Computed values

- Na₃InO₂F₂ (#166): r2SCAN meta-GGA crystallographic density Dx 4.31 g cm⁻³, energy above the convex hull of competing phases 0 meV per atom, E_coh 4.05 eV per atom
- Cu3Au-type Mg₃In: r2SCAN meta-GGA crystallographic density Dx 3.51 g cm⁻³, energy above the convex hull of competing phases -7 meV per atom, E_coh 1.99 eV per atom, electronic density of states at the Fermi level N(EF) 0.37 per eV per atom
- Ga3AsTe2Br2 (P3m1): r2SCAN+rVV10 crystallographic density Dx 4.92 g cm⁻³, energy above the convex hull of competing phases 23 meV per atom, E_coh 3.11 eV per atom
- Rb₄Zr₃Se₁₄ (#15): r2SCAN+rVV10 crystallographic density Dx 4.55 g cm⁻³, energy above the convex hull of competing phases -23 meV per atom, E_coh 4.01 eV per atom
- Cs₂Cl₃ (#136): r2SCAN+rVV10 crystallographic density Dx 3.12 g cm⁻³, energy above the convex hull of competing phases 105 meV per atom, E_coh 2.93 eV per atom, electronic density of states at the Fermi level N(EF) 0.09 per eV per atom
- CaAg2Au3 (P6/mmm): r2SCAN meta-GGA crystallographic density Dx 11.35 g cm⁻³, energy above the convex hull of competing phases 76 meV per atom, E_coh 3.36 eV per atom, electronic density of states at the Fermi level N(EF) 0.31 per eV per atom
- TiNb₄Cu (#129): r2SCAN meta-GGA crystallographic density Dx 7.95 g cm⁻³, energy above the convex hull of competing phases 18 meV per atom, E_coh 5.73 eV per atom, electronic density of states at the Fermi level N(EF) 1.16 per eV per atom
- sodium magnesium trifluoride (NaMgF₃) (#140): r2SCAN meta-GGA crystallographic density Dx 3.06 g cm⁻³, energy above the convex hull of competing phases 20 meV per atom, E_coh 4.58 eV per atom; vs expt.: NaMgF3 (neighborite, perovskite type, Pcmn, Pnma): density = 3.058 g/cm³ (X-ray density)